Simulation summary

Within a collision-limit estimate on r2SCAN-D4//PBE0-D3(BJ), the gas-phase reaction Ga(tBu)3 → Ga(tBu)2 + tBu (remark: not checked against measurements) is found to have a log10 of the upper limit to the high-pressure-limit rate constant (s⁻¹) at 200 °C of -2.2, a log10 of the upper limit to the high-pressure-limit rate constant (s⁻¹) at 300 °C of 1.8 and a log10 of the upper limit to the high-pressure-limit rate constant (s⁻¹) at 400 °C of 4.7.
the gas-phase reaction Cu(hfac)2(OH2) → Cu(hfac)2 + H2O (hfac: hexafluoroacetylacetonato) was studied in a collision-limit estimate on r2SCAN-D4//PBE0-D3(BJ) (remark: not checked against measurements), where its log10 of the upper limit to the high-pressure-limit rate constant (s⁻¹) at 200 °C equals 12.0, its log10 of the upper limit to the high-pressure-limit rate constant (s⁻¹) at 300 °C equals 12.7 and its log10 of the upper limit to the high-pressure-limit rate constant (s⁻¹) at 400 °C equals 13.1.
the gas-phase reaction InCl2(OtBu) → InCl(OtBu) + Cl was studied in a collision-limit estimate on ωB97M-V//PBE0-D3(BJ) (remark: not checked against measurements), where its log10 of the upper limit to the high-pressure-limit rate constant (s⁻¹) at 200 °C equals -23.6, its log10 of the upper limit to the high-pressure-limit rate constant (s⁻¹) at 300 °C equals -16.5 and its log10 of the upper limit to the high-pressure-limit rate constant (s⁻¹) at 400 °C equals -11.5.
Within a collision-limit estimate on ωB97M(2)//PBE0-D3(BJ), the gas-phase reaction Sn(tBu)Cl3 → SnCl3 + tBu (remark: not checked against measurements) is found to have a log10 of the upper limit to the high-pressure-limit rate constant (s⁻¹) at 200 °C of -9.2, a log10 of the upper limit to the high-pressure-limit rate constant (s⁻¹) at 300 °C of -4.0 and a log10 of the upper limit to the high-pressure-limit rate constant (s⁻¹) at 400 °C of -0.4.
Within a collision-limit estimate on ωB97M(2)//PBE0-D3(BJ), the gas-phase reaction LaCp3 → LaCp2 + Cp (remark: not checked against measurements) is found to have a log10 of the upper limit to the high-pressure-limit rate constant (s⁻¹) at 200 °C of -26.9, a log10 of the upper limit to the high-pressure-limit rate constant (s⁻¹) at 300 °C of -18.7 and a log10 of the upper limit to the high-pressure-limit rate constant (s⁻¹) at 400 °C of -12.9.
the gas-phase reaction Ga(tfac) → Ga + tfac (tfac: trifluoroacetylacetonato) was studied in a collision-limit estimate on PBE0-D3(BJ) (remark: not checked against measurements), where its log10 of the upper limit to the high-pressure-limit rate constant (s⁻¹) at 200 °C equals -29.3, its log10 of the upper limit to the high-pressure-limit rate constant (s⁻¹) at 300 °C equals -21.2 and its log10 of the upper limit to the high-pressure-limit rate constant (s⁻¹) at 400 °C equals -15.5.
Within a collision-limit estimate on r2SCAN-D4//PBE0-D3(BJ), the gas-phase reaction ZrEt(NMe2)3 → Zr(NMe2)3 + Et (remark: not checked against measurements) is found to have a log10 of the upper limit to the high-pressure-limit rate constant (s⁻¹) at 200 °C of -9.1, a log10 of the upper limit to the high-pressure-limit rate constant (s⁻¹) at 300 °C of -4.1 and a log10 of the upper limit to the high-pressure-limit rate constant (s⁻¹) at 400 °C of -0.6.
Within a collision-limit estimate on r2SCAN-D4//PBE0-D3(BJ), the gas-phase reaction Ge(allyl)Cl3 → GeCl3 + allyl (remark: not checked against measurements) is found to have a log10 of the upper limit to the high-pressure-limit rate constant (s⁻¹) at 200 °C of -6.2, a log10 of the upper limit to the high-pressure-limit rate constant (s⁻¹) at 300 °C of -1.8 and a log10 of the upper limit to the high-pressure-limit rate constant (s⁻¹) at 400 °C of 1.3.
the gas-phase reaction Zn(NiPr2)2 → Zn(NiPr2) + NiPr2 was studied in a collision-limit estimate on CCSD(T)//PBE0-D3(BJ) (remark: not checked against measurements), where its log10 of the upper limit to the high-pressure-limit rate constant (s⁻¹) at 200 °C equals -15.3, its log10 of the upper limit to the high-pressure-limit rate constant (s⁻¹) at 300 °C equals -8.9 and its log10 of the upper limit to the high-pressure-limit rate constant (s⁻¹) at 400 °C equals -4.4.
Within a collision-limit estimate on r2SCAN-D4//PBE0-D3(BJ), the gas-phase reaction Nb(NtBu)(NEt2)3 → Nb(NtBu)(NEt2)2 + NEt2 (remark: not checked against measurements) is found to have a log10 of the upper limit to the high-pressure-limit rate constant (s⁻¹) at 200 °C of -14.6, a log10 of the upper limit to the high-pressure-limit rate constant (s⁻¹) at 300 °C of -8.4 and a log10 of the upper limit to the high-pressure-limit rate constant (s⁻¹) at 400 °C of -4.1.
the gas-phase reaction InMe2(OMe) → InMe2 + OMe was studied in a collision-limit estimate on ωB97M(2)//PBE0-D3(BJ) (remark: not checked against measurements), where its log10 of the upper limit to the high-pressure-limit rate constant (s⁻¹) at 200 °C equals -18.3, its log10 of the upper limit to the high-pressure-limit rate constant (s⁻¹) at 300 °C equals -11.9 and its log10 of the upper limit to the high-pressure-limit rate constant (s⁻¹) at 400 °C equals -7.3.
Within a collision-limit estimate on PBE0-D3(BJ), the gas-phase reaction GeCl3(SMe) → GeCl3 + SMe (remark: not checked against measurements) is found to have a log10 of the upper limit to the high-pressure-limit rate constant (s⁻¹) at 200 °C of -13.1, a log10 of the upper limit to the high-pressure-limit rate constant (s⁻¹) at 300 °C of -7.5 and a log10 of the upper limit to the high-pressure-limit rate constant (s⁻¹) at 400 °C of -3.6.
Within a collision-limit estimate on PBE0-D3(BJ), the gas-phase reaction Al(CF3)Cl2 → Al(CF3)Cl + Cl (remark: not checked against measurements) is found to have a log10 of the upper limit to the high-pressure-limit rate constant (s⁻¹) at 200 °C of -35.3, a log10 of the upper limit to the high-pressure-limit rate constant (s⁻¹) at 300 °C of -26.2 and a log10 of the upper limit to the high-pressure-limit rate constant (s⁻¹) at 400 °C of -19.8.
the gas-phase reaction Si(NHtBu)(NMe2)3 → Si(NMe2)3 + NHtBu was studied in a collision-limit estimate on ωB97M-V//PBE0-D3(BJ) (remark: not checked against measurements), where its log10 of the upper limit to the high-pressure-limit rate constant (s⁻¹) at 200 °C equals -27.9, its log10 of the upper limit to the high-pressure-limit rate constant (s⁻¹) at 300 °C equals -19.3 and its log10 of the upper limit to the high-pressure-limit rate constant (s⁻¹) at 400 °C equals -13.3.
the gas-phase reaction BiH2 → BiH + H was studied in a collision-limit estimate on CCSD(T)//PBE0-D3(BJ) (remark: not checked against measurements; spin-orbit coupling is treated only roughly), where its log10 of the upper limit to the high-pressure-limit rate constant (s⁻¹) at 200 °C equals -7.3, its log10 of the upper limit to the high-pressure-limit rate constant (s⁻¹) at 300 °C equals -3.4 and its log10 of the upper limit to the high-pressure-limit rate constant (s⁻¹) at 400 °C equals -0.6.
the gas-phase reaction SnCl3(hfac) → SnCl3 + hfac (hfac: hexafluoroacetylacetonato) was studied in a collision-limit estimate on r2SCAN-D4//PBE0-D3(BJ) (remark: not checked against measurements), where its log10 of the upper limit to the high-pressure-limit rate constant (s⁻¹) at 200 °C equals -10.8, its log10 of the upper limit to the high-pressure-limit rate constant (s⁻¹) at 300 °C equals -5.2 and its log10 of the upper limit to the high-pressure-limit rate constant (s⁻¹) at 400 °C equals -1.4.
the gas-phase reaction Ag(OEt) → Ag + OEt was studied in a collision-limit estimate on PBE0-D3(BJ) (remark: not checked against measurements), where its log10 of the upper limit to the high-pressure-limit rate constant (s⁻¹) at 200 °C equals -1.0, its log10 of the upper limit to the high-pressure-limit rate constant (s⁻¹) at 300 °C equals 2.0 and its log10 of the upper limit to the high-pressure-limit rate constant (s⁻¹) at 400 °C equals 4.1.
Within a collision-limit estimate on r2SCAN-D4//PBE0-D3(BJ), the gas-phase reaction SiCl(NH2)3 → SiCl(NH2)2 + NH2 (remark: not checked against measurements) is found to have a log10 of the upper limit to the high-pressure-limit rate constant (s⁻¹) at 200 °C of -29.0, a log10 of the upper limit to the high-pressure-limit rate constant (s⁻¹) at 300 °C of -20.7 and a log10 of the upper limit to the high-pressure-limit rate constant (s⁻¹) at 400 °C of -14.8.
Within a collision-limit estimate on CCSD(T)//PBE0-D3(BJ), the gas-phase reaction SnH3(nPr) → SnH3 + nPr (remark: not checked against measurements) is found to have a log10 of the upper limit to the high-pressure-limit rate constant (s⁻¹) at 200 °C of -11.5, a log10 of the upper limit to the high-pressure-limit rate constant (s⁻¹) at 300 °C of -6.2 and a log10 of the upper limit to the high-pressure-limit rate constant (s⁻¹) at 400 °C of -2.5.
Within a collision-limit estimate on ωB97M-V//PBE0-D3(BJ), the gas-phase reaction WMe5 → WMe4 + Me (remark: not checked against measurements) is found to have a log10 of the upper limit to the high-pressure-limit rate constant (s⁻¹) at 200 °C of -0.5, a log10 of the upper limit to the high-pressure-limit rate constant (s⁻¹) at 300 °C of 2.7 and a log10 of the upper limit to the high-pressure-limit rate constant (s⁻¹) at 400 °C of 5.0.
Within a collision-limit estimate on r2SCAN-D4//PBE0-D3(BJ), the gas-phase reaction [Ag(OH)]2 → 2 Ag(OH) (remark: not checked against measurements) is found to have a log10 of the upper limit to the high-pressure-limit rate constant (s⁻¹) at 200 °C of -1.2, a log10 of the upper limit to the high-pressure-limit rate constant (s⁻¹) at 300 °C of 2.0 and a log10 of the upper limit to the high-pressure-limit rate constant (s⁻¹) at 400 °C of 4.3.
Within a collision-limit estimate on PBE0-D3(BJ), the gas-phase reaction SiCl2(OMe2) → SiCl2 + Me2O (remark: not checked against measurements) is found to have a log10 of the upper limit to the high-pressure-limit rate constant (s⁻¹) at 200 °C of 10.6, a log10 of the upper limit to the high-pressure-limit rate constant (s⁻¹) at 300 °C of 11.8 and a log10 of the upper limit to the high-pressure-limit rate constant (s⁻¹) at 400 °C of 12.6.
the gas-phase reaction [AlHCl2]2 → 2 AlHCl2 was studied in a collision-limit estimate on PBE0-D3(BJ) (remark: not checked against measurements), where its log10 of the upper limit to the high-pressure-limit rate constant (s⁻¹) at 200 °C equals 4.3, its log10 of the upper limit to the high-pressure-limit rate constant (s⁻¹) at 300 °C equals 6.8 and its log10 of the upper limit to the high-pressure-limit rate constant (s⁻¹) at 400 °C equals 8.5.
Within a collision-limit estimate on PBE0-D3(BJ), the gas-phase reaction SeMeF → SeMe + F (remark: not checked against measurements) is found to have a log10 of the upper limit to the high-pressure-limit rate constant (s⁻¹) at 200 °C of -20.0, a log10 of the upper limit to the high-pressure-limit rate constant (s⁻¹) at 300 °C of -13.7 and a log10 of the upper limit to the high-pressure-limit rate constant (s⁻¹) at 400 °C of -9.3.